According to DD-PBE0 on HSE06 geometries, Zn on Si's site next to interstitial Cr in diamond cubic Si (Fd-3m) (charge +1, spin 3/2, about C3v symmetry, nucleus: Cr with 1 Zn at 2.45 Å and 9 Si at 2.57 to 2.87 Å, part of the defect and with the most spin) (remark: transition-metal guests' couplings missed their lab check; may be spin-contaminated; the orbital term is left out, and may be large) has a Fermi contact hyperfine coupling of ⁵³Cr of 15.2 MHz and a ⁵³Cr dipolar hyperfine coupling A_dip (A∥ = A_iso + 2A_dip) of 1.99 MHz.
At the PBEsol ΔSCF on r²SCAN+rVV10 geometries level, a C atom (bonded to 3 H and C; C-C 1.53 Å) of intact adsorbed Ru(EtCp)2 on amorphous HfO2 with 6.7 F per nm² (coverage 0.84 per nm²) (remark: not checked against measurements; one small patch, and a learned potential made the glass; the surface is metastable, as it has a lower form) shows a core-level C 1s binding-energy shift (relative to C bonded to 3 H and C in gaseous Ru(EtCp)2) of -0.05 eV.